DFT results

r2SCAN+rVV10 predicts that Na2MgSnSe4 (P2/m) (metal: Na, role: anode) has a V_avg (vs. Na, lower cutoff 0.05 V) of 0.94 V, a capacity for sodium uptake on discharge to 0.05 V of 425 mAh/g and a volume change on Na uptake down to 0.05 V of 127 %.